We ran PET-MAD-S 1.6 (machine-learned potential) on monoclinic CuI2Br [P21/m] (remark: without LO-TO splitting) and found that its highest-frequency Γ mode without LO–TO splitting is 162 cm^-1.
When tetragonal Nb4VRu [P4/mmm] is calculated with r2SCAN, the density of electronic states g(E) within roughly 0.2 eV on either side of the Fermi level is 0.878 states/eV per atom.
We ran PBEsol on the (001) surface of WRu2 [I41/amd] (17.6 Å film) and found that its surface formation energy is 3.6 J/m2.
When Ti substituting for Hf in CaHfCu4Al2 [P-6m2] (1 in 4) is calculated with r²SCAN+SOC, the ΔE_sub is 0.3 eV.